amorphous In-Ga mixed oxide with a molar In-to-Ga ratio of 1:1, metal with a share of the trapped electrons at an O vacancy holding one H (charge -1; with two electrons trapped on metals) by r²SCAN ΔSCF (remark: not checked against measurements; a learned potential made the glass; some sites may ionize in a larger cell; some sites aren't minima in HSE06; some sites include a lasting rearrangement of the glass; most sites are probably less stable than at charge +1) -> Ga 2p ΔBE spread (1σ over the 24 selected sites that are Ga) 0.32 eV, In 3d ΔBE spread (1σ over the 36 selected sites that are In) 0.28 eV
amorphous In-Ga oxide (In:Ga = 1:2), nearest metal to an H on metal at interstitial H (charge -1) by LAK ΔSCF on r²SCAN geometries (remark: not checked against measurements; a learned potential made the glass; some sites include a lasting rearrangement of the glass; most sites probably have a lower form) -> Ga 2p ΔBE spread (1σ over the 22 selected sites that are Ga) 0.23 eV, In 3d ΔBE spread (1σ over the 10 selected sites that are In) 0.33 eV